[PBE] K₃GaTe₃ [P2₁/c]: mean atomic volume = 40.1 Å³ per atom
[PBEsol] SnBiInTe₄, two-dimensional structure (remark: doubtful): conduction band minimum below the vacuum level = 4.53 eV
[LDA] Ni3AgCu2Bi2 [Pmm2]: electronic density of states near the Fermi level (within about 0.2 eV) = 0.644 states/eV per atom
[PBE] copper: lattice constant a = 3.640 Å, density ρ = 8.754 g/cc, average nearest-neighbour interatomic distance = 2.574 Å [lab value: a = 3.6 Å (fcc, 298 K), density 8.89 g/cm³ (fcc, 293 K)]
[PET-OMat-S+D3(BJ) (machine-learned potential)] chalcopyrite lithium gallium ditelluride: mean atomic volume = 29.0 Å³ per atom
[SevenNet-0 (machine-learned potential)] Pb₂SnHfO₆ [P4mm] (remark: without LO-TO splitting): highest Γ-point phonon frequency = 739 cm-1
[PBEsol] InGaPAs [R3m], +1% equibiaxial strain in (0001): lattice constant a = 4.110 Å, c = 20.02 Å, density ρ = 4.941 g/cc, average nearest-neighbour interatomic distance = 2.476 Å, shortest In–X distance (X in the first shell) = 2.545 Å, longest In–neighbour distance in the first coordination sphere = 2.575 Å
[LDA] HfWN2 [P-6m2] (remark: doubtful: it includes the strain energy of another functional's geometry): formation energy per atom = -1.25 eV/atom
[PET-MAD-S 1.6 (machine-learned potential)] Pb₃ZnTe₄ [Cmmm]: formation energy per atom = -0.41 eV/atom
[PBEsol] Si₅C₃ [R3m], under 2 GPa: mean atomic volume = 11.3 Å³ per atom
[HSE06@PBE] Cd₄HgZnS₆ [Cm], under 4 GPa: computed electronic band gap = 1.83 eV
[PET-OMat-S (machine-learned potential)] VTiO4 [Cmmm]: mean atomic volume = 10.5 Å³ per atom